At the optB88-vdW level, a neutral vacancy on the strontium sublattice (V(Sr)) in Ag6 As2 Sr1 in P4/mmm (36 atoms/cell) shows an electronic DOS in a window of about ±0.4 eV centered on the Fermi energy of 0.335 states/eV per atom.

According to HSE12s, a sheet of Ga2S2Te has an electronic DOS in a window of about ±0.4 eV centered on the Fermi energy of 0.207 states/eV per atom.